Crystal	Space group	Case	Functional	Remark	Result
CaAuScSe3	P2_1/m	n-type carriers	r2SCAN with spin–orbit coupling	The undoped crystal's own electrons and holes change the coefficient by 10 μV/K or more up to 10²⁰ per cm³ at 300 K, up to 10²⁰ at 600 K and up to 10²⁰ at 900 K, and the second set's often at heavier doping and lower temperature too. Those values, of which some even have their sign reversed, hang on the gap, and on giving electrons and holes the same relaxation time. r2SCAN usually makes a gap too narrow. HSE06 gives these bands a gap of 0.18 eV	900 K Seebeck coefficient when doped to 1e+18 carriers per cubic centimeter 3 μV/K; 900 K Seebeck coefficient when doped to 1e+19 carriers per cubic centimeter -3 μV/K; 900 K Seebeck coefficient when doped to 1e+20 carriers per cubic centimeter -54 μV/K; 900 K Seebeck coefficient when doped to 1e+21 carriers per cubic centimeter -42 μV/K
marcasite FeS2	Pnnm	electrons	r2SCAN with spin–orbit coupling	The undoped crystal's own electrons and holes change the coefficient by 10 μV/K or more up to 10¹⁸ per cm³ at 900 K, and the second set's often at heavier doping and lower temperature too. Those values hang on the gap, and on giving electrons and holes the same relaxation time. r2SCAN usually makes a gap too narrow. HSE06 gives these bands a gap of 2.24 eV	900 K Seebeck coefficient when doped to 1e+18 carriers per cubic centimeter -790 μV/K; 900 K Seebeck coefficient when doped to 1e+19 carriers per cubic centimeter -674 μV/K; 900 K Seebeck coefficient when doped to 1e+20 carriers per cubic centimeter -476 μV/K; 900 K Seebeck coefficient when doped to 1e+21 carriers per cubic centimeter -279 μV/K
chalcopyrite copper indium telluride	-	n-type carriers	HSE06 with spin–orbit coupling	-	900 K Seebeck coefficient when doped to 1e+18 carriers per cubic centimeter -384 μV/K; 900 K Seebeck coefficient when doped to 1e+19 carriers per cubic centimeter -226 μV/K; 900 K Seebeck coefficient when doped to 1e+20 carriers per cubic centimeter -162 μV/K
ZnSc2Se4	Fd-3m	electrons	HSE06 with spin–orbit coupling	-	900 K Seebeck coefficient when doped to 1e+18 carriers per cubic centimeter -442 μV/K; 900 K Seebeck coefficient when doped to 1e+19 carriers per cubic centimeter -272 μV/K; 900 K Seebeck coefficient when doped to 1e+20 carriers per cubic centimeter -111 μV/K
La2Pd2O5	P42/m	holes	r2SCAN with spin–orbit coupling	The undoped crystal's own electrons and holes change the coefficient by 10 μV/K or more up to 10¹⁸ per cm³ at 900 K, and the second set's often at heavier doping and lower temperature too. Those values hang on the gap, and on giving electrons and holes the same relaxation time. r2SCAN usually makes a gap too narrow. HSE06 gives these bands a gap of 2.84 eV; The holes are so heavy that they may hop rather than move in bands, which the calculation assumes	900 K Seebeck coefficient when doped to 1e+18 carriers per cubic centimeter 735 μV/K; 900 K Seebeck coefficient when doped to 1e+19 carriers per cubic centimeter 627 μV/K; 900 K Seebeck coefficient when doped to 1e+20 carriers per cubic centimeter 430 μV/K; 900 K Seebeck coefficient when doped to 1e+21 carriers per cubic centimeter 234 μV/K
Ba2PN3	P-1	n-type carriers	HSE06 with spin–orbit coupling	-	900 K Seebeck coefficient when doped to 1e+18 carriers per cubic centimeter -695 μV/K; 900 K Seebeck coefficient when doped to 1e+19 carriers per cubic centimeter -497 μV/K; 900 K Seebeck coefficient when doped to 1e+20 carriers per cubic centimeter -302 μV/K; 900 K Seebeck coefficient when doped to 1e+21 carriers per cubic centimeter -133 μV/K
MgCdTeSe	R3m	holes	HSE06 with spin–orbit coupling	-	900 K Seebeck coefficient when doped to 1e+18 carriers per cubic centimeter 574 μV/K; 900 K Seebeck coefficient when doped to 1e+19 carriers per cubic centimeter 377 μV/K; 900 K Seebeck coefficient when doped to 1e+20 carriers per cubic centimeter 187 μV/K; 900 K Seebeck coefficient when doped to 1e+21 carriers per cubic centimeter 64 μV/K
BaSrHf2O6	I-42m	electrons	HSE06 with spin–orbit coupling	-	900 K Seebeck coefficient when doped to 1e+18 carriers per cubic centimeter -660 μV/K; 900 K Seebeck coefficient when doped to 1e+19 carriers per cubic centimeter -462 μV/K; 900 K Seebeck coefficient when doped to 1e+20 carriers per cubic centimeter -272 μV/K; 900 K Seebeck coefficient when doped to 1e+21 carriers per cubic centimeter -121 μV/K
TiRuGe	Ima2	hole-type charge carriers	HSE06 with spin–orbit coupling	-	900 K Seebeck coefficient when doped to 1e+18 carriers per cubic centimeter -3 μV/K; 900 K Seebeck coefficient when doped to 1e+19 carriers per cubic centimeter -3 μV/K; 900 K Seebeck coefficient when doped to 1e+20 carriers per cubic centimeter -2 μV/K; 900 K Seebeck coefficient when doped to 1e+21 carriers per cubic centimeter 1 μV/K
ordered Hg0.2Cd0.8Se	R3m	hole-type charge carriers	r2SCAN with spin–orbit coupling	The undoped crystal's own electrons and holes change the coefficient by 10 μV/K or more up to 10¹⁸ per cm³ at 600 K and up to 10¹⁹ at 900 K, and the second set's often at heavier doping and lower temperature too. Those values, of which some even have their sign reversed, hang on the gap, and on giving electrons and holes the same relaxation time. r2SCAN usually makes a gap too narrow. HSE06 gives these bands a gap of 0.86 eV	900 K Seebeck coefficient when doped to 1e+18 carriers per cubic centimeter -182 μV/K; 900 K Seebeck coefficient when doped to 1e+19 carriers per cubic centimeter 297 μV/K; 900 K Seebeck coefficient when doped to 1e+20 carriers per cubic centimeter 247 μV/K; 900 K Seebeck coefficient when doped to 1e+21 carriers per cubic centimeter 112 μV/K
Ba3ZnO4	R-3c	holes	HSE06 with spin–orbit coupling	-	900 K Seebeck coefficient when doped to 1e+18 carriers per cubic centimeter 803 μV/K; 900 K Seebeck coefficient when doped to 1e+19 carriers per cubic centimeter 604 μV/K; 900 K Seebeck coefficient when doped to 1e+20 carriers per cubic centimeter 407 μV/K; 900 K Seebeck coefficient when doped to 1e+21 carriers per cubic centimeter 213 μV/K
SrGeV2O8	C2/c	hole-type charge carriers	HSE06 with spin–orbit coupling	-	900 K Seebeck coefficient when doped to 1e+18 carriers per cubic centimeter 800 μV/K; 900 K Seebeck coefficient when doped to 1e+19 carriers per cubic centimeter 601 μV/K; 900 K Seebeck coefficient when doped to 1e+20 carriers per cubic centimeter 403 μV/K; 900 K Seebeck coefficient when doped to 1e+21 carriers per cubic centimeter 205 μV/K
ordered InAs0.25P0.75	P-43m	hole-type charge carriers	HSE06 with spin–orbit coupling	-	900 K Seebeck coefficient when doped to 1e+18 carriers per cubic centimeter 659 μV/K; 900 K Seebeck coefficient when doped to 1e+19 carriers per cubic centimeter 464 μV/K; 900 K Seebeck coefficient when doped to 1e+20 carriers per cubic centimeter 274 μV/K; 900 K Seebeck coefficient when doped to 1e+21 carriers per cubic centimeter 117 μV/K
AgPdRhO4	Imma	hole-type charge carriers	r2SCAN with spin–orbit coupling	The undoped crystal's own electrons and holes change the coefficient by 10 μV/K or more up to 10¹⁸ per cm³ at 300 K, up to 10²⁰ at 600 K and up to 10²¹ at 900 K, and the second set's often at heavier doping and lower temperature too. Those values, of which some even have their sign reversed, hang on the gap, and on giving electrons and holes the same relaxation time. r2SCAN usually makes a gap too narrow. HSE06 gives these bands a gap of 1.21 eV	900 K Seebeck coefficient when doped to 1e+18 carriers per cubic centimeter -137 μV/K; 900 K Seebeck coefficient when doped to 1e+19 carriers per cubic centimeter -129 μV/K; 900 K Seebeck coefficient when doped to 1e+20 carriers per cubic centimeter -30 μV/K; 900 K Seebeck coefficient when doped to 1e+21 carriers per cubic centimeter 208 μV/K
calcium pyrovanadate	P-1	n-type carriers	r2SCAN with spin–orbit coupling	The electrons are so heavy that they may hop rather than move in bands, which the calculation assumes	900 K Seebeck coefficient when doped to 1e+18 carriers per cubic centimeter -880 μV/K; 900 K Seebeck coefficient when doped to 1e+19 carriers per cubic centimeter -681 μV/K; 900 K Seebeck coefficient when doped to 1e+20 carriers per cubic centimeter -483 μV/K; 900 K Seebeck coefficient when doped to 1e+21 carriers per cubic centimeter -285 μV/K
SrZn2WN4	I-42m	n-type carriers	r2SCAN with spin–orbit coupling	-	900 K Seebeck coefficient when doped to 1e+18 carriers per cubic centimeter -645 μV/K; 900 K Seebeck coefficient when doped to 1e+19 carriers per cubic centimeter -448 μV/K; 900 K Seebeck coefficient when doped to 1e+20 carriers per cubic centimeter -260 μV/K; 900 K Seebeck coefficient when doped to 1e+21 carriers per cubic centimeter -113 μV/K